Simulation summary

Compound, Symmetry, Method, Remark, Formation enthalpy [eV per atom], experiment
KP2, Fd-3m, SevenNet-0 (machine-learned potential), -, 0.1, -
MgCuBiBr, P4/mmm, PBEsol+D3(BJ), doubtful: it includes the strain energy of another functional's geometry, -0.1, -
MnIr5In2B2, P4/mbm, GGA-PBE, -, -0.1, -
W2MoGe2Si4, Cm, rev-vdW-DF2, doubtful: it includes the strain energy of another functional's geometry, -0.1, -
ordered Ge0.875Sn0.125, P3m1, LDA, -, 0.0, -
Mo3P, I-42m, PET-OMat-S (machine-learned potential), -, -0.3, -
TiSi5C6, P3m1, SevenNet-0 (machine-learned potential), -, -0.3, -
AuZn3, Pm-3m, PBE+D3(BJ), -, -0.1, AuZn3 (Pm-3n): formation enthalpy = -93.8 kJ/mol (298 K)
BaHfO2F2, R3m, SevenNet-l3i5 (machine-learned potential), -, -3.4, -
TaNbC2, P4/mmm, GGA-PBE, -, -0.6, -
WSe3, P4/ncc, LAK, doubtful: it includes the strain energy of another functional's geometry, -0.1, -
NaSc2CuO4, C2/m, GGA-PBEsol, doubtful: it includes the strain energy of another functional's geometry, -2.6, -
ZrTa2C3, P-3m1, MACE-MPA-0 (machine-learned potential), -, -0.8, -
GeAs2S2Te2, R3m, PET-OMat-S (machine-learned potential), doubtful: it includes the strain energy of another functional's geometry, 0.1, -
LiMg7, P-6m2, LDA, -, 0.0, -
TaMoN2, P4/mmm, TPSS, doubtful: it includes the strain energy of another functional's geometry, -0.5, -
ordered Si0.5Ge0.3Sn0.2, R3m, rev-vdW-DF2, doubtful: it includes the strain energy of another functional's geometry, 0.1, -
BaSrHfZrO6, P42/m, MACE-MPA-0 (machine-learned potential), -, -3.5, -
As5SbSe4Te5, Cm, LDA, -, 0.0, -
Cd2Hg2Se3Te, Pm, GGA-PBEsol, -, -0.3, -
V2MnRu, P4/mmm, r²SCAN, doubtful: it includes the strain energy of another functional's geometry, -0.2, -
ordered Mo0.5W0.5S0.5Se1.5, P3m1, PBE+D3(BJ), -, -0.7, -
FeCoPdNi, Pmmm, MACE-MPA-0 (machine-learned potential), -, 0.0, -
ordered Sc0.875Al0.125N, Cmmm, r2SCAN+rVV10, doubtful: it includes the strain energy of another functional's geometry, -2.1, -